First-principles data

Q: What does PBEsol ΔSCF on r²SCAN geometries give for F on O's site next to Ge on La's site in hexagonal La2O3 (P-3m1) (charge +2, on the O site with 6 La at 2.73 Å, atom: Ge with 4 O at 1.78 to 1.81 Å, part of the defect) (remark: such values missed their lab check)?
A: The ΔEB(Ge 2p) relative to Ge_La (q = +1) is 0.07 eV.

Q: What does PBEsol ΔSCF on r²SCAN geometries give for a platinum substitutional in diamond-cubic germanium (at the measured lattice, charge 0, atom: Ge with 1 Pt at 2.38 Å and 3 Ge at 2.43 to 2.44 Å, 2.4 Å from the defect) (remark: such values missed their lab check; the ground state's spin is unsure; one k-point can split like atoms by about 0.3 eV; less sure, as charge may have moved towards the hole)?
A: The Ge 2p core-level shift (CLS) referenced to the ideal bulk crystal is -0.57 eV.

Task: estimate the HSE06 ΔSCF on r²SCAN geometries result for Ca on Y's site next to Ge on Y's site in cubic Y2O3 (Ia-3) (charge 0, on the Y site with 6 O at 2.25 to 2.33 Å, atom: Ge with 4 O at 1.80 to 1.82 Å, part of the defect) (remark: such values missed their lab check).
Answer: ΔEB(Ge 2p) relative to Ge_Y (q = +1) -0.30 eV

Q: What does r²SCAN ΔSCF give for a germanium atom occupying a gallium lattice site adjacent to a calcium atom occupying a gallium lattice site in wurtzite gallium mononitride (P6_3mc, no. 186) (charge 0, atom: Ge with 4 N at 1.83 to 1.91 Å, part of the defect) (remark: such values missed their lab check)?
A: The ΔEB(Ge 2p) relative to Ge_Ga (q = +1) is -0.54 eV, the initial-state term of ΔEB(Ge 2p) (reference: Ge on the Ga site, defect charge +1) is -0.54 eV and the final-state component of the Ge 2p CLS (vs. Ge_Ga with q = +1) is 0.00 eV.

Task: estimate the r²SCAN ΔSCF on HSE06 geometries result for a Ge atom (bonded to 1 Si at 2.42 Å and 2 Ge at 2.48 to 2.53 Å; 2.0 Å from the defect's centre; 1.8 Å into the Si0.5Ge0.5 from the interface) at a Si vacancy (charge -2; 0.7 Å into the Si0.5Ge0.5 from the interface) in a stack of pseudomorphic Si0.5Ge0.5/Si(001) (remark: atoms' shifts narrowly missed their lab check; one small model of the interface; not converged with the cell's size).
Answer: ΔBE (Ge 2p, same atom, with defect minus without) -1.03 eV

Task: estimate the r²SCAN ΔSCF on HSE06 geometries result for a Ge atom (bonded to 1 F at 1.73 Å, 2 O at 1.75 Å and 1 Ge at 2.43 Å; bonded to the added F; 0.9 Å into the amorphous GeO2 from the interface) at a Ge dangling bond (backed by two O and one Ge) with added F (charge 0; 1.7 Å into the amorphous GeO2 from the interface) in a stack of Ge(001) with an overlayer of GeO2 (model 2) (remark: atoms' shifts narrowly missed their lab check; one small model of the interface).
Answer: ΔBE (Ge 2p, same atom, with defect minus without) 0.39 eV

Q: What does r²SCAN ΔSCF give for a mercury atom occupying a germanium lattice site in rutile germanium oxide (P4_2/mnm, no. 136) (charge -2, atom: Ge with 6 O at 1.80 to 1.94 Å, 2.9 Å from the defect) (remark: such values missed their lab check)?
A: The Ge 2p core-level shift (CLS) referenced to the ideal bulk crystal is -0.96 eV, the initial-state contribution to the Ge 2p core-level shift relative to the perfect crystal is -0.98 eV and the final-state term of the Ge 2p CLS (referenced to the defect-free bulk) is 0.02 eV.

Task: estimate the HSE06 ΔSCF result for a Ge atom (bonded to 4 Si at 2.41 to 2.62 Å; 3.5 Å from the defect's centre; 6.4 Å into the Si0.75Ge0.25 from the other interface) at a Ge vacancy (charge -2; 7.6 Å into the Si0.75Ge0.25 from the interface) in a stack of pseudomorphic Si0.75Ge0.25/Si(001) (remark: atoms' shifts narrowly missed their lab check; one small model of the interface).
Answer: Ge 2p core-level shift (CLS) from the mean binding energy inside the Si0.75Ge0.25 in the absence of the defect -0.86 eV

Task: estimate the PBEsol ΔSCF on HSE06 geometries result for a Ge atom (bonded to 3 Si at 2.38 to 2.48 Å; 0.0 Å from the defect's centre; 0.4 Å into the Si0.75Ge0.25 from the interface) at a Ge dangling bond (backed by three Si) (charge -1; 0.4 Å into the Si0.75Ge0.25 from the interface) in a stack of SiO2 on relaxed Si0.75Ge0.25(001) (remark: atoms' shifts narrowly missed their lab check; one small model of the interface; the alloy is an ordered stand-in).
Answer: ΔBE (Ge 2p, same atom, with defect minus without) -1.37 eV, ΔEB^initial(Ge 2p) vs. the same atom without the defect -1.24 eV and core-hole screening contribution to the Ge 2p shift with respect to the same atom in the absence of the defect -0.13 eV

Task: estimate the HSE06 ΔSCF on r²SCAN geometries result for a germanium atom occupying a silicon lattice site in disilicon dinitride oxide (Cmc2_1, no. 36) (charge -2, atom: Ge with 1 O at 1.83 Å and 2 N at 2.03 to 2.04 Å, part of the defect) (remark: such values missed their lab check; metastable, as the same atoms form a lower defect).
Answer: ΔEB(Ge 2p) relative to Ge_Si (q = 0) -3.21 eV

Task: estimate the r²SCAN ΔSCF result for a titanium atom occupying a silicon lattice site adjacent to a germanium atom occupying a silicon lattice site in 4H-carborundum (4H polytype, charge 0, on the Si site with 4 C at 1.89 to 1.90 Å and the Si site with 4 C at 1.88 to 1.89 Å, atom: Ge with 4 C at 1.95 to 1.97 Å, part of the defect) (remark: such values missed their lab check).
Answer: ΔEB(Ge 2p) relative to Ge_Si (q = 0) 0.01 eV, initial-state term of ΔEB(Ge 2p) (reference: Ge on the Si site, defect charge 0) 0.03 eV and final-state component of the Ge 2p CLS (vs. Ge_Si with q = 0) -0.02 eV

Q: What does HSE06 ΔSCF on r²SCAN geometries give for a hafnium atom occupying an aluminum lattice site adjacent to a germanium atom occupying an aluminum lattice site in α-aluminium oxide (R-3c, no. 167) (charge 0, atom: Ge with 3 O at 1.87 Å, part of the defect) (remark: such values missed their lab check)?
A: The ΔEB(Ge 2p) relative to Ge_Al (q = +1) is -2.28 eV.

Task: estimate the PBEsol ΔSCF on r²SCAN geometries result for Ge on Al's site next to Si on Al's site in wurtzite AlN (P63mc) (charge 0, atom: Ge with 3 N at 2.00 to 2.02 Å, part of the defect) (remark: such values missed their lab check).
Answer: ΔEB(Ge 2p) relative to Ge_Al (q = +1) -2.10 eV